Calculated properties

When K diffusion via vacancies in tetragonal Ru2Al3 (space group I4/mmm) (Al sublattice, paired with V_Al, rich limits at the elemental references or the onset of spontaneous vacancy formation, other compounds not considered) is calculated with RPBE on r2SCAN geometries (remark: the same calculation in r2SCAN missed its lab check; an upper bound; diffusion in real samples may be far faster), the diffusion activation energy at the equilibrium vacancy concentration under Ru-rich conditions is 2.65 eV and the diffusion activation energy at the equilibrium vacancy concentration under Al-rich conditions is 3.78 eV. When gaseous NiH(iPr-amd)⁻ (doublet, anion of: (N,N'-diisopropylacetamidinato)hydridonickel) is calculated with ωB97X-D3(BJ), the center-to-ligand Ni-H separation is 1.608 Å, the minimum Ni–N distance between central atom and ligand is 2.108 Å, the longest Ni–N distance from the central atom to a ligand is 2.113 Å, the smallest H–Ni–N bond angle is 147 deg, the widest H–Ni–N angle is 150 deg and the angle N-Ni-N is 63 deg. When the elementary step HCHO* → HCO* + H* on O-covered Mo(110) with 10.7 preadsorbed O atoms per nm² (A = 1.12 nm²) is calculated with rev-vdW-DF2 (remark: the layer has a lower arrangement that the search missed), the d(C–H) at the transition state for the bond being cleaved is 1.55 Å, the transition-state imaginary-mode wavenumber with immobile slab atoms, sign dropped is 852 1/cm, the net Bader charge of the adsorbate at the transition state is -0.81 e and the ΔE_ZPE‡ for the forward reaction is -0.13 eV. We ran RPBE on r2SCAN geometries on a Mg-on-Rh substitution in cubic RhAl (space group Pm-3m) (Δμ_i ≤ 0 and vacancy E_f ≥ 0 as the only bounds on the rich limits, no limits from other compounds) (remark: not checked against measurements) and found that its defect formation energy of dissolved Mg, Rh-rich chemical potentials, bulk Mg reference is 2.50 eV and its defect formation energy of dissolved Mg, Al-rich chemical potentials, bulk Mg reference is 0.91 eV. When the protolysis reaction HfI4(g) + HN(CH3)2(g) → Hf(N(CH3)2)I3(g) + HI(g) is calculated with transition-state theory with Eckart tunneling on PW6B95-D3(BJ)//ωB97X-D3(BJ) (remark: the same calculation in ωB97M-V missed its lab check on rates), the log10(k_∞/cm³ molecule⁻¹ s⁻¹) at 100 °C is -21.0, the log10(k_∞/cm³ molecule⁻¹ s⁻¹) at 200 °C is -19.5, the log10(k_∞/cm³ molecule⁻¹ s⁻¹) at 300 °C is -18.5 and the log10(k_∞/cm³ molecule⁻¹ s⁻¹) at 400 °C is -17.7. We ran TASK on O-vacancy defect near the interface between GeO2 and Ge(110) (0.6 Å deep in the a-GeO2 layer measured from interface 1, bonded to 2 Ge) (remark: one site in one model; the same calculation in HSE06 missed its lab check) and found that its effective correlation energy U for defect charge q = +1 is -0.51 eV. When an O atom (bonded to 3 Ga and 1 Zn at 1.87 to 2.17 Å) in amorphous 1:4:1 indium-gallium-zinc oxide (defect-free, melt-quenched sample 7) is calculated with LAK on r2SCAN geometries (remark: such values missed their lab check; a learned potential made the glass), the electric quadrupole coupling constant C_Q of the O-17 nucleus is -2.96 MHz. We ran PBEsol on r2SCAN geometries on Ga diffusion via vacancies in cubic Mo3Al (space group Pm-3n) (Ga_Mo + V_Mo start, lowest-energy pair with Ga on the Al site, rich limits from the elemental phases or spontaneous vacancy formation, competing phases ignored) (remark: the same calculation in r2SCAN missed its lab check; an upper bound; diffusion in real samples may be far faster) and found that its diffusion activation energy at the equilibrium vacancy concentration under Mo-rich conditions is 5.59 eV and its diffusion activation energy at the equilibrium vacancy concentration under Al-rich conditions is 5.28 eV. We ran HISS + one-dimensional multiphonon theory with HSE06 coupling on a Sn-on-In substitution next to an In vacancy in c-In2O3 (at In sites with 6 O neighbors (average 2.18 Å) and 6 O neighbors (average 2.19 Å), spin moment 1 μB in the +1 charge state and 0 μB in the 0 charge state) (remark: one charge is never the lowest (negative U); the host also self-traps holes; such values missed their lab check badly, and real capture can be far faster) and found that its direct MPE hole capture cross section at 300 K (initial charge 0) is 2.3e-16 cm². We ran r2SCAN with semicore states on an O atom (bonded to 3 Ga and 1 Zn at 1.86 to 2.29 Å) in amorphous In-Ga-Zn oxide (In:Ga:Zn = 1:3:6) (defect-free, quenched sample 5) (remark: such values missed their lab check; a learned potential made the glass) and found that its electric quadrupole coupling constant C_Q of the O-17 nucleus is 2.79 MHz. When cubic BAs (space group F-43m) ([100] compression with full transverse and shear relaxation) is calculated with RPBE, the true stress in compression at 12% strain is 24.2 GPa, the true stress in compression at 14% strain is 26.3 GPa, the true stress in compression at 16% strain is 27.9 GPa, the true stress in compression at 18% strain is 29.0 GPa, the true stress in compression at 20% strain is 29.6 GPa and the true stress in compression at 22% strain is 30.0 GPa. We ran ωB97M-V on a saddle from the learned potential OrbMol-v2 on the gas-phase oxidative addition NbHCp2 + HI → NbH2Cp2I (remark: not checked against measurements; DFT didn't confirm this saddle) and found that its transition-state electronic energy relative to the separated reactants, triplet path is 118.7 kJ mol⁻¹. We ran harmonic transition-state theory on rev-vdW-DF2 on the reaction Si(CH3)3(OH)* → Si(CH3)3* + OH* on W(110) (remark: this method missed its lab check on barriers) and found that its log10(k_1/s⁻¹), forward step, T = 200 °C is 5.1, its log10(k_1/s⁻¹), forward step, T = 300 °C is 6.1, its log10(k_1/s⁻¹), forward step, T = 400 °C is 6.9, its log10 of the reverse rate coefficient in s⁻¹ per surface site at 300 °C, for unit coverages of the reacting species is 1.9 and its log10 of the reaction probability per incident gas molecule at 300 °C is -1.9. We ran PBEsol on rescaled r2SCAN geometries on a free-standing (110) slab, 1.46 nm thick, of cubic PtAl2 (space group Fm-3m) (7-monolayer film, J ∥ [1-10], 300 K) (remark: not checked against measurements) and found that its ballistic conductance per unit width at E − E_F = -0.2 eV is 12.1 G₀/nm, its ballistic conductance per unit width at E − E_F = -0.1 eV is 12.9 G₀/nm, its ballistic conductance per unit width at E − E_F = +0.1 eV is 13.1 G₀/nm and its ballistic conductance per unit width at E − E_F = +0.2 eV is 13.5 G₀/nm. When an O atom (neighbours Ga at 1.88 Å (which has 5 O), Ga at 1.93 Å (4 O), Ga at 1.94 Å (4 O); 2.35 Å from the defect) at interstitial H (charge -1; as H on metal; nearest metals Ga at 1.7 Å, Ga at 1.9 Å, Ga at 2.7 Å, Ga at 3.3 Å and Ga at 3.4 Å) in amorphous GaZnO_x (Ga/Zn = 5/1) is calculated with r2SCAN meta-GGA (remark: not checked against measurements; a learned potential made the glass; usually not the lowest form at this charge; without the cell's charged background, about 0.2 eV higher per unit of positive charge; with the core hole its sign may differ), the O 1s binding energy shift in the initial-state approximation, relative to the O mean in the pristine film is -0.24 eV and the O 1s BE shift (initial state only, same atom, defective minus pristine) is -0.63 eV. When the reaction Hf(cyclo[CCHCHCHCH])(CH3)2(Cp)* → Hf(CH3)2(Cp)* + cyclo[CCHCHCHCH]* on Si-terminated HfSi(210) (axes b < c < a) is calculated with rev-vdW-DF2 (remark: this method missed its lab check; an adsorbate's ring lies on the surface, and has nearly left its metal), the energy barrier for the surface reaction from the adsorbed initial state is 0.97 eV. We ran HSE06 hybrid DFT on a B-on-Si substitution next to a Si vacancy in zinc-blende Si0.5Ge0.5 (alloy with ordered site occupancy, spin-only moment 0 μ_B at charge state +1, 1 μ_B at charge state 0) (remark: the same atoms are lower as another defect; the carrier changes its orbital on the way; such barriers missed their lab check, and real ones can be far lower) and found that its non-radiative electron-capture barrier by Marcus theory, starting from charge state +1 is 1.42 eV, its classical hole capture barrier at charge 0 from the configuration coordinate diagram is 0.00 eV and its Marcus hole-capture barrier, q = 0 is 0.00 eV. We ran r2SCAN meta-GGA on O diffusion along the symmetric tilt grain boundary of hcp Ru with boundary plane (20-21) and tilt axis [1-210] (remark: this method missed its lab check) and found that its relative energy of substitutional O, referenced to the most stable O state there is 0.19 eV and its interstitial O energy relative to the most stable O site there is 0.00 eV. We ran r2SCAN meta-GGA on an H atom (of a hydroxyl; nearest O at 0.973 and 1.95 Å; its O has Zn at 2.02 Å (which has 4 O), In at 2.11 Å (6 O)) at interstitial H (charge -1; as a hydroxyl; nearest metals Zn at 2.6 Å, Ga at 2.7 Å, In at 2.7 Å, In at 2.7 Å and Zn at 3.1 Å) in amorphous 2:1:1 indium-gallium-zinc oxide (remark: such values missed their lab check, which had only other elements; a learned potential made the glass; it may ionize in a larger cell; metals trap two of the electrons, and in HSE06 such forms are almost never as stable as charge +1) and found that its quadrupolar coupling C_Q(²H) is 0.265 MHz and its quadrupole asymmetry parameter η is 0.05. We ran PBEsol ΔSCF on r2SCAN+rVV10 geometries on a Ni atom (in C8H18N2Ni; bonded to H and 2 N, and to 2 Si of the surface) of the adsorbed product of the step Si-H* + Ni(iPr-amd)2 → Si-Ni(iPr-amd)* + HiPr-amd (iPr-amd = N,N'-diisopropylacetamidinato) on silicon (100) surface in the 2×1 reconstruction with one hydrogen atom bonded to each dimer atom (adsorption density 0.85 nm⁻²) (remark: not checked against measurements; the product may have lower forms; less sure for a transition metal in a compound) and found that its Ni 2p3/2 chemical shift referenced to the nickel atom bonded to 4 C in the free Ni(CO)4 molecule is -4.16 eV. We ran harmonic transition-state theory on rev-vdW-DF2 on the decomposition of AlH(CH3)2* to AlH(CH3)* + CH3* on I-covered Al/Sc-terminated Al3Sc(111) at 5.2 I/nm² (A = 1.16 nm²) (remark: this method missed its lab check on clean surfaces' barriers; only an estimate, as no saddle converged) and found that its log10 of the reverse rate coefficient in s⁻¹ per surface site at 300 °C, for unit coverages of the reacting species is 4.5 and its log10 of the reactive sticking coefficient at 300 °C, neglecting site blocking by the layer is -3.9. When ZrO2, tetragonal, S.G. P42/nmc, cation sites 6.25% Y and 3.12% Mo (zero stress, one Zr29Y2MoO64 special quasirandom structure (SQS)) is calculated with DFT (PBEsol) (remark: not checked against measurements), the tr(ε_∞)/3 is 5.59. We ran r2SCAN+rVV10//rev-vdW-DF2 on the elementary step CH3O* + * → HCHO* + H* on Ni2Al3(10-11) with Al termination (remark: not checked against measurements) and found that its reaction energy for separately adsorbed reactants and products is 0.13 eV. We ran HSE06 hybrid DFT on an O vacancy with added H near the interface of amorphous HfO2 on amorphous In2O3 (0.6 Å into the amorphous In2O3 from interface 1) (remark: one site in one model; includes a wider rearrangement of the stack; a lower structure may be missing; the passivant doesn't stay bonded at the defect; its depth differs with its charge; not checked against measurements) and found that its ΔE of the passivation reaction with H2 molecules as reference, E_F = midgap of a-In2O3 (ΔE < 0 exothermic) is -2.13 eV.